Relaxed structures from a DFT study of O at the Σ13 (510)[001] symmetric tilt grain boundary in bcc W

They can include metastable forms and reference structures, such as a clean host or a free molecule. Learned potentials proposed many of the starting structures, and made any amorphous part.

A slab (1 O and 126 W atoms), relaxed in r2SCAN with the first 18 atoms held:
127
Lattice="4.7535 8.0794 0 -4.7535 8.0794 0 0 0 38.36" pbc="T T F"
W -2.377 4.613 16.933
W 0.791 4.613 16.933
W -0.793 12.692 16.933
W -2.377 7.829 17.267
W 0.791 7.829 17.267
W 3.96 7.829 17.267
W -0.793 2.79 18.548
W -2.377 10.868 18.548
W 0.791 10.869 18.548
W -0.793 6.005 18.559
W 2.375 6.005 18.559
W 0.791 14.084 18.559
W -2.377 7.837 19.839
W 0.791 7.836 19.839
W 3.96 7.837 19.839
W -2.377 4.613 20.189
W 0.791 4.613 20.189
W -0.793 12.692 20.189
W -3.961 8.318 6.5
W -0.795 8.31 6.498
W 2.376 8.309 6.499
W 0.793 3.395 7.109
W -0.807 11.505 7.112
W 2.387 11.507 7.113
W -2.377 6.566 7.539
W 0.791 6.569 7.538
W -0.793 14.646 7.54
W -0.795 1.569 8.141
W -2.376 9.648 8.142
W 0.791 9.652 8.135
W -0.792 4.654 8.766
W 2.375 4.654 8.766
W 0.791 12.732 8.765
W -3.962 7.749 9.424
W -0.792 7.749 9.424
W 2.374 7.749 9.424
W 0.791 2.787 10.077
W -0.793 10.868 10.077
W 2.376 10.868 10.077
W -2.377 5.889 10.657
W 0.791 5.89 10.659
W -0.794 13.969 10.657
W -2.377 9.008 11.259
W 0.791 9.01 11.259
W 3.96 9.009 11.259
W -0.793 4.032 11.901
W -2.378 12.112 11.901
W 0.791 12.112 11.901
W -3.962 7.145 12.51
W -0.793 7.146 12.509
W 2.376 7.145 12.509
W 0.791 2.179 13.172
W -0.793 10.259 13.172
W 2.376 10.259 13.172
W -2.378 5.271 13.764
W 0.791 5.271 13.765
W -0.793 13.35 13.764
W -2.378 8.412 14.335
W 0.791 8.412 14.335
W 3.96 8.412 14.335
W -0.793 3.418 15.049
W -2.378 11.498 15.049
W 0.791 11.498 15.049
W -0.793 6.503 15.552
W 2.376 6.503 15.552
W 0.791 14.582 15.552
W 0.791 1.624 16.31
W -0.793 9.703 16.31
W 2.376 9.703 16.31
W 0.791 1.625 20.81
W -0.793 9.705 20.807
W 2.376 9.705 20.81
W -0.793 6.516 21.561
W 2.376 6.515 21.559
W 0.791 14.596 21.561
W -0.793 3.426 22.064
W -2.378 11.504 22.067
W 0.791 11.505 22.067
W -2.379 8.418 22.772
W 0.791 8.418 22.771
W 3.961 8.419 22.773
W -2.378 5.28 23.35
W -0.794 13.36 23.349
W 0.791 5.28 23.351
W 0.792 2.188 23.959
W -0.794 10.268 23.955
W 2.376 10.268 23.959
W -3.963 7.157 24.611
W -0.793 7.156 24.611
W 2.377 7.156 24.604
W -0.793 4.04 25.201
W 2.375 4.04 25.207
W 0.791 12.121 25.208
W -2.379 9.021 25.845
W 0.792 9.022 25.84
W 3.959 9.021 25.846
W -2.377 5.915 26.463
W 0.789 5.909 26.458
W -0.794 13.989 26.461
W 0.788 2.798 27.088
W -0.79 10.873 27.075
W 2.377 10.887 27.081
W -3.961 7.77 27.716
W -0.791 7.767 27.706
W 2.369 7.773 27.692
W -0.797 4.67 28.284
W 2.374 4.657 28.297
W 0.795 12.749 28.297
W -0.807 1.547 28.95
W 0.811 9.619 28.927
W -2.381 9.618 28.952
W -2.362 6.527 29.621
W 0.797 6.529 29.588
W -0.82 14.626 29.581
W 0.77 3.433 30.187
W -0.758 11.5 30.152
W 2.375 11.556 30.229
W -3.96 8.355 30.823
W -0.785 8.472 30.806
W 2.369 8.483 30.823
W -0.691 5.35 31.254
W 0.609 13.471 31.272
W 2.472 5.009 31.355
W -0.772 2.082 31.908
W -2.42 10.258 31.934
W 0.808 10.261 31.851
O -3.938 9.346 32.828

A slab (1 O and 126 W atoms), relaxed in r2SCAN with the first 18 atoms held:
127
Lattice="4.7535 8.0794 0 -4.7535 8.0794 0 0 0 38.36" pbc="T T F"
W -2.377 4.613 16.933
W 0.791 4.613 16.933
W -0.793 12.692 16.933
W -2.377 7.829 17.267
W 0.791 7.829 17.267
W 3.96 7.829 17.267
W -0.793 2.79 18.548
W -2.377 10.868 18.548
W 0.791 10.869 18.548
W -0.793 6.005 18.559
W 2.375 6.005 18.559
W 0.791 14.084 18.559
W -2.377 7.837 19.839
W 0.791 7.836 19.839
W 3.96 7.837 19.839
W -2.377 4.613 20.189
W 0.791 4.613 20.189
W -0.793 12.692 20.189
O 0.791 2.101 5.346
W -3.963 8.524 6.43
W -0.77 8.269 6.508
W 2.353 8.268 6.508
W 0.792 3.22 6.88
W -0.839 11.535 7.128
W 2.421 11.535 7.128
W 0.791 6.54 7.539
W -2.381 6.565 7.543
W -0.789 14.644 7.543
W 0.791 9.641 8.132
W -0.819 1.558 8.184
W -2.351 9.638 8.184
W 0.792 12.721 8.739
W -0.794 4.655 8.765
W 2.376 4.655 8.765
W -3.962 7.748 9.401
W -0.781 7.738 9.434
W 2.363 7.738 9.434
W 0.791 2.793 10.049
W -0.787 10.873 10.086
W 2.37 10.873 10.086
W -2.377 5.89 10.658
W 0.791 5.884 10.655
W -0.794 13.969 10.658
W -2.376 9.008 11.26
W 0.791 9.009 11.264
W 3.958 9.008 11.26
W -0.793 4.032 11.902
W -2.377 12.111 11.902
W 0.791 12.116 11.899
W -3.962 7.148 12.504
W -0.793 7.144 12.508
W 2.375 7.144 12.508
W 0.791 2.181 13.16
W -0.794 10.259 13.174
W 2.376 10.259 13.174
W -2.376 5.272 13.763
W 0.791 5.27 13.764
W -0.795 13.351 13.763
W -2.379 8.412 14.335
W 0.791 8.411 14.336
W 3.961 8.412 14.336
W -0.793 3.418 15.049
W -2.377 11.498 15.049
W 0.791 11.498 15.05
W -0.793 6.503 15.551
W 2.376 6.503 15.551
W 0.791 14.583 15.551
W 0.791 1.622 16.306
W -0.793 9.703 16.311
W 2.376 9.703 16.311
W 0.791 1.624 20.81
W -0.793 9.704 20.809
W 2.376 9.704 20.812
W -0.793 6.515 21.561
W 2.376 6.514 21.559
W 0.791 14.594 21.561
W -0.793 3.424 22.065
W -2.378 11.503 22.067
W 0.792 11.504 22.066
W -2.377 8.416 22.772
W 0.791 8.417 22.772
W 3.96 8.417 22.773
W -2.378 5.278 23.35
W 0.791 5.277 23.351
W -0.793 13.356 23.35
W 0.792 2.187 23.959
W -0.794 10.267 23.958
W 2.376 10.266 23.961
W -3.963 7.154 24.611
W -0.793 7.154 24.612
W 2.376 7.152 24.604
W -0.793 4.038 25.204
W 2.376 4.037 25.207
W 0.791 12.118 25.206
W -2.377 9.018 25.841
W 0.793 9.018 25.84
W 3.959 9.018 25.842
W -2.377 5.908 26.463
W 0.789 5.903 26.46
W -0.792 13.982 26.458
W 0.788 2.793 27.084
W -0.789 10.87 27.083
W 2.377 10.885 27.089
W -3.961 7.764 27.703
W -0.793 7.761 27.707
W 2.373 7.771 27.688
W -0.799 4.665 28.296
W 2.376 4.651 28.299
W 0.798 12.745 28.302
W -0.808 1.539 28.934
W -2.38 9.614 28.94
W 0.811 9.615 28.93
W -2.375 6.516 29.616
W 0.8 6.535 29.581
W -0.811 14.619 29.566
W 0.764 3.424 30.182
W -0.759 11.489 30.172
W 2.379 11.521 30.248
W -3.976 8.407 30.81
W -0.781 8.42 30.812
W 2.374 8.448 30.84
W 2.429 5.034 31.339
W -0.656 5.387 31.263
W 0.603 13.485 31.275
W -0.776 2.081 31.86
W 0.787 10.168 31.86
W -2.393 10.321 31.854

A slab (1 O and 126 W atoms), relaxed in r2SCAN with the first 18 atoms held:
127
Lattice="4.7535 8.0794 0 -4.7535 8.0794 0 0 0 38.36" pbc="T T F"
W -2.377 4.613 16.933
W 0.791 4.613 16.933
W -0.793 12.692 16.933
W -2.377 7.829 17.267
W 0.791 7.829 17.267
W 3.96 7.829 17.267
W -0.793 2.79 18.548
W -2.377 10.868 18.548
W 0.791 10.869 18.548
W -0.793 6.005 18.559
W 2.375 6.005 18.559
W 0.791 14.084 18.559
W -2.377 7.837 19.839
W 0.791 7.836 19.839
W 3.96 7.837 19.839
W -2.377 4.613 20.189
W 0.791 4.613 20.189
W -0.793 12.692 20.189
W -3.963 8.314 6.5
W -0.793 8.309 6.499
W 2.376 8.311 6.499
W 0.79 3.405 7.111
W -0.799 11.504 7.113
W 2.382 11.496 7.112
W -2.377 6.567 7.539
W 0.791 6.567 7.539
W -0.793 14.645 7.54
W -0.794 1.569 8.141
W -2.376 9.649 8.14
W 0.791 9.651 8.137
W -0.793 4.653 8.766
W 2.375 4.653 8.766
W 0.792 12.732 8.765
W -3.962 7.748 9.424
W -0.793 7.748 9.424
W 2.375 7.749 9.424
W 0.791 2.787 10.078
W -0.793 10.867 10.077
W 2.376 10.867 10.077
W -2.377 5.889 10.658
W 0.791 5.889 10.658
W -0.793 13.968 10.658
W -2.377 9.008 11.259
W 0.791 9.009 11.259
W 3.96 9.008 11.259
W -0.793 4.032 11.901
W -2.378 12.112 11.901
W 0.791 12.112 11.901
W -3.962 7.145 12.51
W -0.793 7.145 12.509
W 2.376 7.145 12.51
W 0.791 2.179 13.173
W -0.793 10.258 13.172
W 2.376 10.258 13.173
W -2.378 5.271 13.764
W 0.791 5.271 13.764
W -0.793 13.35 13.764
W -2.378 8.412 14.335
W 0.791 8.412 14.335
W 3.96 8.412 14.335
W -0.793 3.418 15.049
W -2.378 11.498 15.049
W 0.791 11.498 15.049
W -0.793 6.503 15.552
W 2.376 6.503 15.552
W 0.791 14.582 15.552
W 0.791 1.624 16.311
W -0.793 9.703 16.311
W 2.376 9.703 16.311
W 0.791 1.625 20.81
W -0.793 9.704 20.811
W 2.376 9.704 20.811
W -0.793 6.515 21.56
W 2.376 6.515 21.56
W 0.791 14.595 21.562
W -0.793 3.425 22.065
W -2.378 11.504 22.065
W 0.791 11.504 22.067
W -2.378 8.418 22.773
W 0.791 8.417 22.771
W 3.961 8.418 22.773
W -2.379 5.28 23.351
W 0.791 5.279 23.35
W -0.792 13.359 23.351
W 0.791 2.188 23.959
W -0.794 10.269 23.959
W 2.376 10.269 23.96
W -3.962 7.158 24.618
W -0.795 7.156 24.608
W 2.377 7.156 24.608
W -0.794 4.039 25.202
W 2.376 4.039 25.202
W 0.791 12.124 25.209
W -2.378 9.02 25.843
W 0.791 9.022 25.838
W 3.96 9.02 25.843
W -2.379 5.912 26.462
W 0.791 5.906 26.457
W -0.793 13.991 26.462
W 0.791 2.793 27.09
W -0.795 10.882 27.083
W 2.377 10.882 27.083
W -3.963 7.777 27.742
W -0.786 7.771 27.692
W 2.368 7.771 27.692
W -0.789 4.657 28.282
W 2.371 4.656 28.282
W 0.791 12.749 28.31
W -0.798 1.543 28.942
W -2.374 9.622 28.942
W 0.791 9.625 28.926
W -2.357 6.531 29.573
W 0.791 6.521 29.591
W -0.815 14.61 29.573
W 0.79 3.411 30.205
W -0.796 11.521 30.202
W 2.378 11.523 30.204
W -0.781 8.458 30.793
W 2.363 8.459 30.793
W -3.963 8.375 31.053
W -0.785 5.267 31.226
W 2.369 5.257 31.227
W 0.788 13.569 31.379
W 0.79 10.236 31.841
W -0.833 2.144 31.86
W -2.339 10.226 31.86
O -3.963 6.971 32.492

A slab (1 O and 125 W atoms), relaxed in r2SCAN with the first 18 atoms held:
126
Lattice="4.7535 8.0794 0 -4.7535 8.0794 0 0 0 38.36" pbc="T T F"
W -2.377 4.613 16.933
W 0.791 4.613 16.933
W -0.793 12.692 16.933
W -2.377 7.829 17.267
W 0.791 7.829 17.267
W 3.96 7.829 17.267
W -0.793 2.79 18.548
W -2.377 10.868 18.548
W 0.791 10.869 18.548
W -0.793 6.005 18.559
W 2.375 6.005 18.559
W 0.791 14.084 18.559
W -2.377 7.837 19.839
W 0.791 7.836 19.839
W 3.96 7.837 19.839
W -2.377 4.613 20.189
W 0.791 4.613 20.189
W -0.793 12.692 20.189
W -3.963 8.314 6.5
W -0.793 8.31 6.499
W 2.376 8.311 6.499
W 0.79 3.406 7.11
W -0.798 11.502 7.112
W 2.382 11.498 7.112
W -2.377 6.567 7.539
W 0.791 6.568 7.538
W -0.793 14.646 7.539
W -0.794 1.57 8.14
W -2.376 9.649 8.139
W 0.791 9.651 8.137
W -0.793 4.654 8.766
W 2.375 4.653 8.766
W 0.791 12.732 8.765
W -3.962 7.749 9.424
W -0.793 7.749 9.423
W 2.375 7.749 9.423
W 0.791 2.788 10.077
W -0.793 10.867 10.077
W 2.376 10.867 10.077
W -2.377 5.889 10.657
W 0.791 5.89 10.658
W -0.793 13.969 10.657
W -2.377 9.009 11.259
W 0.791 9.009 11.259
W 3.96 9.008 11.259
W -0.793 4.032 11.901
W -2.378 12.112 11.901
W 0.792 12.112 11.901
W -3.962 7.145 12.509
W -0.793 7.145 12.509
W 2.376 7.145 12.509
W 0.791 2.179 13.172
W -0.793 10.259 13.172
W 2.376 10.258 13.172
W -2.378 5.271 13.764
W 0.791 5.271 13.764
W -0.793 13.35 13.764
W -2.378 8.412 14.335
W 0.791 8.412 14.335
W 3.96 8.412 14.335
W -0.793 3.418 15.048
W -2.378 11.498 15.049
W 0.791 11.498 15.049
W -0.793 6.503 15.552
W 2.376 6.503 15.552
W 0.792 14.582 15.552
W 0.792 1.624 16.31
W -0.793 9.703 16.31
W 2.376 9.703 16.31
W 0.792 1.627 20.809
W -0.793 9.706 20.811
W 2.376 9.706 20.809
W -0.793 6.516 21.56
W 2.376 6.516 21.559
W 0.793 14.596 21.561
W -0.793 3.426 22.068
W -2.378 11.504 22.063
W 0.791 11.505 22.067
W -2.376 8.42 22.775
W 0.792 8.419 22.773
W 3.962 8.42 22.772
W -2.377 5.279 23.352
W 0.791 5.28 23.353
W -0.792 13.361 23.353
W 0.792 2.189 23.957
W -0.792 10.268 23.958
W 2.377 10.268 23.956
W -3.959 7.155 24.608
W -0.794 7.154 24.607
W 2.376 7.158 24.605
W -0.79 4.042 25.21
W 2.379 4.043 25.198
W 0.794 12.121 25.203
W 0.787 9.021 25.841
W 3.963 9.022 25.842
W -2.377 9.021 25.852
W -2.372 5.913 26.467
W 0.797 5.913 26.468
W -0.788 13.99 26.465
W 0.802 2.8 27.075
W -0.797 10.874 27.077
W 2.373 10.882 27.071
W -3.947 7.768 27.698
W -0.806 7.762 27.704
W 2.379 7.772 27.683
W -0.791 4.664 28.307
W 2.379 4.66 28.285
W 0.785 12.754 28.284
W -0.782 1.552 28.927
W 0.787 9.631 28.936
W -2.364 9.624 28.987
W 0.784 6.555 29.601
W -0.773 14.629 29.592
W -2.392 6.526 29.653
W 0.847 3.422 30.179
W -0.767 11.524 30.17
W 2.391 11.54 30.163
W -4.037 8.46 30.732
W 2.386 8.457 30.741
W -0.812 8.385 30.805
W 2.376 5.42 31.241
W -0.607 5.117 31.307
W 0.75 13.212 31.299
W -0.92 2.266 31.84
W 0.809 10.197 31.927
O -0.502 9.055 32.65
